HSE06 run on LaFe₂Si in R3̄m, (112̄0) face, 8.1 Å film finished: calculated band gap = 0.0 eV
HSE06 run on half-Heusler YbPtSb, (110) face, 4.6 Å film finished: calculated band gap = 0.0 eV